Calculated properties

We ran DFT-PBEsol on orthorhombic MnFe₂Co in Imma, orthorhombic and found that its electronic density of states near the Fermi level (within about 0.4 eV) is 1.014 states/eV per atom, its spin polarization near the Fermi level is 39.88 %, its largest single-site spin moment (m_max) is 2.482 Bohr magnetons and its mixing enthalpy with respect to P4/mmm MnFe₃ and P4/mmm MnCo₃ is -25.54 meV per atom.
We ran DFT (LDA) on a vanadium-on-tungsten substitution in hexagonal WMo₂C₃ in P-6m2, hexagonal (1 in 4) and found that its electronic density of states near the Fermi level (within about 0.4 eV) is 0.256 states/eV per atom.
When Cl substituting for O in rutile VO2 in P42/mnm (1 in 16) is calculated with PBE+rVV10L, the electronic density of states near the Fermi level (within about 0.4 eV) is 0.501 states/eV per atom, the spin polarization near the Fermi level is 65.02 %, the total magnetization of the cell is 7.031 Bohr magnetons and the largest single-site spin moment (m_max) is 1.246 Bohr magnetons.
When Sn3Ag4In5 in Cm is calculated with PW91, the electronic density of states near the Fermi level (within about 0.4 eV) is 0.396 states/eV per atom.
We ran DFT-PBE on rhombohedral FeCo₃S₈ in R-3, rhombohedral and found that its electronic density of states near the Fermi level (within about 0.4 eV) is 0.424 states/eV per atom, its spin polarization near the Fermi level is 62.51 % and its largest single-site spin moment (m_max) is 0.842 Bohr magnetons.
When a tin-on-antimony substitution (Sn(Sb)) in NiAs-type NiSb (1 in 16) is calculated with optB88-vdW, the electronic density of states near the Fermi level (within about 0.4 eV) is 0.541 states/eV per atom.
When a neutral strontium self-interstitial (Srᵢ) in trigonal SrAl₂Si₂ in P-3m1, trigonal (45-atom cell) is calculated with PBE+D4, the electronic density of states near the Fermi level (within about 0.4 eV) is 0.157 states/eV per atom.
We ran DFT-PBE on monoclinic Fe₆Co₄NiPt in C2/m, monoclinic and found that its electronic density of states near the Fermi level (within about 0.4 eV) is 0.948 states/eV per atom, its spin polarization near the Fermi level is -66.29 % and its largest single-site spin moment (m_max) is 2.855 Bohr magnetons.
When Se substituting for Te (next to 3 Ag and 1 As) in AgCuAs2Te2 in Pmn21 (1 in 8) is calculated with AM05, the electronic density of states near the Fermi level (within about 0.4 eV) is 0.227 states/eV per atom.
We ran DFT-PBE on Au3CuNi2Sn2 in Amm2 and found that its electronic density of states near the Fermi level (within about 0.4 eV) is 0.500 states/eV per atom.
When a neutral vacancy on the calcium sublattice (V(Ca)) (next to 8 Al and 4 As) in tetragonal Ca₂Al₃As₃ in P4mm, tetragonal (32-atom cell) is calculated with DFT (r2SCAN), the electronic density of states near the Fermi level (within about 0.4 eV) is 0.289 states/eV per atom.
We ran DFT-PBE on an iron-on-molybdenum substitution (Fe(Mo)) in WC-type MoC (12.5% Fe) and found that its electronic density of states near the Fermi level (within about 0.4 eV) is 0.317 states/eV per atom.
When a neutral Ti vacancy in alpha-Ti in P63/mmc (36-atom cell) is calculated with DFT-PBE, the electronic density of states near the Fermi level (within about 0.4 eV) is 1.305 states/eV per atom.
We ran SCAN on V3Cr3Si2 in R32 and found that its electronic density of states near the Fermi level (within about 0.4 eV) is 0.535 states/eV per atom.
We ran DFT (r2SCAN) on hexagonal FeSe(11-20) surface in P6₃/mmc, hexagonal (5.6 Å film) and found that its electronic density of states near the Fermi level (within about 0.4 eV) is 0.871 states/eV per atom, its spin polarization near the Fermi level is -28.88 % and its largest single-site spin moment (m_max) is 2.671 Bohr magnetons.
We ran r2SCAN+rVV10 on trigonal Nb₃W₂C₂N₃ in P3m1, trigonal and found that its electronic density of states near the Fermi level (within about 0.4 eV) is 0.141 states/eV per atom.